{"compound": "amorphous Si3N4 with 4.3 NH2 and 4.3 NH per nm²", "system": "reaction N-H* + Ru(EtCp)(NC4H4) → N-Ru(EtCp)* + pyrrole (Ru(EtCp)(NC4H4) = (ethylcyclopentadienyl)(pyrrolyl)ruthenium), 1.16 nm² cell, gas at 10 Pa", "method": "transition-state theory on optB88-vdW//r2SCAN+rVV10", "remark": "r2SCAN+rVV10 missed its lab check on sticking probabilities; its edge-sharing tetrahedra may be unusually reactive; one patch of a glass that a learned potential made; the slab has a lower form", "log10 of the reaction probability per collision (250 °C)": -6.4}
{"compound": "bare TiN(100) surface", "system": "reaction [C8H17S]* + Mo(CO)6 → [C8H17S]Mo(CO)5* + CO at a full inhibitor layer of 1-octanethiol (bound by OctSH → C8H17S* + ½ H2; 5.6 per nm²), less one molecule per cell,, surface cell area 1.78 nm², p = 10 Pa", "method": "transition-state theory on rev-vdW-DF2//r2SCAN+rVV10", "remark": "not checked against measurements; from a constrained structure, not a true saddle; the reference layer relaxed to a lower form; with estimated vibrations", "log10 of the reaction probability per collision (250 °C)": -35.5}
{"compound": "disordered RuO2 layer on Ru(0001), with 3.8 OH per nm² (a model of ruthenium's native oxide)", "system": "reaction [C4H9O3P]H* + Ru(EtCp)2 → [C4H9O3P]Ru(EtCp)* + EtCpH (Ru(EtCp)2 = bis(ethylcyclopentadienyl)ruthenium) at a full inhibitor layer of butylphosphonic acid (bound by BuPO3H2 + OH* → PC4H10O3* + H2O; 3.8 per nm²), less one molecule per cell,, 1.57 nm² cell, gas at 10 Pa", "method": "transition-state theory on r2SCAN+rVV10", "remark": "not checked against measurements; from a constrained structure, not a true saddle; its electronic state is in doubt; one patch of a glass that a learned potential made; the reference layer relaxed to a lower form; with estimated vibrations", "log10 of the reaction probability per collision (250 °C)": -17.9}
{"compound": "bare Cu(111)", "system": "reaction AlHMe2 → AlMe2* + H* (AlHMe2 = hydridodimethylaluminium) at a full inhibitor layer of aniline (bound by aniline → C6H6N* + ½ H2; 5.4 per nm²), less one molecule per cell,, 1.48 nm² cell, gas at 10 Pa", "method": "transition-state theory on optB88-vdW//r2SCAN+rVV10", "remark": "not checked against measurements; with estimated vibrations", "log10 of the reaction probability per collision (250 °C)": 0.0}
{"compound": "bare TiC(100) surface", "system": "reaction [C4H9S]* + Ru(EtCp)2 → EtCp* + [C4H9S]Ru(EtCp) (Ru(EtCp)2 = bis(ethylcyclopentadienyl)ruthenium) at a full inhibitor layer of butanethiol (bound by BuSH → C4H9S* + H*; 2.5 per nm²), less one molecule per cell,, surface cell area 1.21 nm², p = 10 Pa", "method": "transition-state theory on r2SCAN+rVV10", "remark": "not checked against measurements; no saddle was found; the products lie above the transition state; with estimated vibrations", "log10 of the reaction probability per collision (250 °C)": -20.6}
{"compound": "AlN(0001), with NH2 on three in four of the top Al atoms and NH3 on the rest, carrying the product of Ru(PhEt)(Et-chd) → Ru(PhEt)* + Et-chd", "system": "reaction Ru(PhEt)* + H2 → Ru(H2)* + PhEt (with the co-reactant's H-H bond parted), surface cell area 1.00 nm², p = 10 Pa", "method": "transition-state theory on rev-vdW-DF2//r2SCAN+rVV10", "remark": "not checked against measurements; a higher saddle may lie on the way; a lower path may exist; the polar slab has an unscreened field; the precursor's own reaction is doubtful", "log10 of the reaction probability per collision (250 °C)": -9.5}
{"compound": "bare Mo(110)", "system": "reaction C8H18O3P* + H2 → OctPO3H2 + H* at a full inhibitor layer of octylphosphonic acid (bound by OctPO3H2 → PC8H18O3* + ½ H2; 5.9 per nm²), 1.54 nm² cell, gas at 10 Pa", "method": "transition-state theory on rev-vdW-DF2//r2SCAN+rVV10", "remark": "r2SCAN+rVV10 missed its lab check on layers' densities and losses", "log10 of the reaction probability per collision (250 °C)": -14.4}
{"compound": "amorphous Al2O3 with 7.2 OH per nm²", "system": "reaction O-H* + SiCl4 → O-SiCl3* + HCl, 1.11 nm² cell, gas at 10 Pa", "method": "transition-state theory on r2SCAN+rVV10", "remark": "this method missed its lab check on sticking probabilities; a lower path may exist; an adduct forms first, over the path's highest saddle; one patch of a glass that a learned potential made; other bonds change too; the slab has a lower form", "log10 of the reaction probability per collision (250 °C)": -1.1}
{"compound": "a-SiO₂ (4.1 OH/nm²)", "system": "reaction [C4H12NSi]* + Mo(PhEt)2 → [C4H12NSi]Mo(PhEt)* + PhEt (Mo(PhEt)2 = bis(ethylbenzene)molybdenum) at a full inhibitor layer of bis(dimethylamino)dimethylsilane (bound by SiMe2(NMe2)2 + H* → SiC4H12N* + C2H7N; 2.1 per nm²), surface cell area 1.45 nm², p = 10 Pa", "method": "transition-state theory on rev-vdW-DF2//r2SCAN+rVV10", "remark": "not checked against measurements; from a constrained structure, not a true saddle; one patch of a glass that a learned potential made; the slab has a lower form; with estimated vibrations", "log10 of the reaction probability per collision (250 °C)": -20.2}
{"compound": "amorphous MoO₃ with 4.1 × 10¹⁴ OH/cm² (model of Mo native oxide)", "system": "reaction O-H* + MoCl5 → O-MoCl4* + HCl at a full inhibitor layer of acetic acid (bound by AcOH + OH* → C2H3O2* + H2O; 4.1 per nm²), less one molecule per cell,, surface cell area 1.46 nm², p = 10 Pa", "method": "transition-state theory on rev-vdW-DF2//r2SCAN+rVV10", "remark": "not checked against measurements; a structure isn't fully relaxed; from a constrained structure, not a true saddle; one patch of a glass that a learned potential made; the products lie above the transition state; the reference layer relaxed to a lower form; with estimated vibrations", "log10 of the reaction probability per collision (400 °C)": -2.1}
{"compound": "pristine NiSi(010) in the Pnma setting, where b is the smallest lattice parameter", "system": "reaction [C4H9S]* + Hf(NMe2)4 → NMe2* + [C4H9S]Hf(NMe2)3 (Hf(NMe2)4 = tetrakis(dimethylamido)hafnium) at a full inhibitor layer of butanethiol (bound by BuSH → C4H9S* + H*; 4.4 per nm²), less one molecule per cell,, surface cell area 1.13 nm², p = 10 Pa", "method": "transition-state theory on rev-vdW-DF2//r2SCAN+rVV10", "remark": "not checked against measurements; from a constrained structure, not a true saddle; the reference layer relaxed to a lower form; the slab has a lower form; with estimated vibrations", "log10 of the reaction probability per collision (250 °C)": -28.5}
{"compound": "pristine cubic TaN(100), distorted", "system": "reaction Hf(NO3)4 → HfN2O7* + NO2* + NO3* (in which further bonds part too), surface cell area 1.54 nm², p = 10 Pa", "method": "transition-state theory on optB88-vdW//r2SCAN+rVV10", "remark": "r2SCAN+rVV10 missed its lab check on sticking probabilities; a lower, reacted state exists; a structure isn't fully relaxed; an upper limit; its electronic state is in doubt; no saddle was found; the ideal slab's distortion is peculiar to this cell", "log10 of the reaction probability per collision (250 °C)": 0.0}
{"compound": "bare W(110)", "system": "reaction SiH2I2 → SiH2I* + I* at a full inhibitor layer of aniline (bound by aniline → C6H6N* + ½ H2; 2.7 per nm²), less one molecule per cell,, 1.48 nm² cell, gas at 10 Pa", "method": "transition-state theory on r2SCAN+rVV10", "remark": "not checked against measurements; an upper limit; with estimated vibrations", "log10 of the reaction probability per collision (400 °C)": 0.0}
{"compound": "clean Co(0001) surface", "system": "reaction Mo(PhEt)2 → Mo(PhEt)* + PhEt* (Mo(PhEt)2 = bis(ethylbenzene)molybdenum), surface cell area 1.47 nm², p = 10 Pa", "method": "transition-state theory on optB88-vdW//r2SCAN+rVV10", "remark": "r2SCAN+rVV10 missed its lab check on sticking probabilities; a structure isn't fully relaxed; from a constrained structure, not a true saddle; with estimated vibrations", "log10 of the reaction probability per collision (250 °C)": 0.0}
{"compound": "clean a-HfO₂ surface", "system": "reaction MoO2Cl2 → MoO2Cl* + Cl* at a full inhibitor layer of aniline (bound by aniline → C6H6N* + H*; 1.7 per nm²), less one molecule per cell,, surface cell area 1.19 nm², p = 10 Pa", "method": "transition-state theory on r2SCAN+rVV10", "remark": "not checked against measurements; an upper limit; one patch of a glass that a learned potential made; the reference layer relaxed to a lower form; with estimated vibrations", "log10 of the reaction probability per collision (400 °C)": 0.0}
{"compound": "bare NiAl(110) surface", "system": "reaction Ru(EtCp)2 → C14H17Ru* + H* (by C-H scission; Ru(EtCp)2 = bis(ethylcyclopentadienyl)ruthenium) at a full inhibitor layer of butanethiol (bound by BuSH → C4H9S* + ½ H2; 6.5 per nm²), surface cell area 0.92 nm², p = 10 Pa", "method": "transition-state theory on r2SCAN+rVV10", "remark": "not checked against measurements; a surface atom is drawn up, over an unknown barrier; an inhibitor lifts off the surface, over an unknown barrier; from a constrained structure, not a true saddle; includes a rearrangement of the surface; its electronic state is in doubt; with estimated vibrations", "log10 of the reaction probability per collision (250 °C)": -31.5}
{"compound": "clean (001) surface of C54-TiSi₂", "system": "reaction MoO2Cl2 → MoO2Cl* + Cl* at a full inhibitor layer of bis(dimethylamino)dimethylsilane (bound by SiMe2(NMe2)2 → SiC4H12N* + C2H6N*; 1.3 per nm²), less one molecule per cell,, surface cell area 1.57 nm², p = 10 Pa", "method": "transition-state theory on optB88-vdW//r2SCAN+rVV10", "remark": "not checked against measurements; an upper limit; its electronic state is in doubt; the slab has a lower form; with estimated vibrations", "log10 of the reaction probability per collision (400 °C)": 0.0}
{"compound": "bare Ru(0001)", "system": "reaction Ru(tmm)(CO)3 → C7H5O3Ru* + H* (by C-H scission; Ru(tmm)(CO)3 = tricarbonyl(trimethylenemethane)ruthenium) at a full inhibitor layer of dichlorodimethylsilane (bound by SiMe2Cl2 → SiC2H5Cl2* + ½ H2; 2.5 per nm²), 1.57 nm² cell, gas at 10 Pa", "method": "transition-state theory on rev-vdW-DF2//r2SCAN+rVV10", "remark": "not checked against measurements; a higher saddle may lie on the way; an unconfirmed saddle; may include the layer's own decomposition; other bonds change too; the true top may be higher; with estimated vibrations", "log10 of the reaction probability per collision (250 °C)": 0.0}